| crystal | space group | case | functional | volume [Å³/atom] |
|---|---|---|---|---|
| Li3Ca3Y3Mg17Zn3 | R3m | no spin | r2SCAN | 23.6 |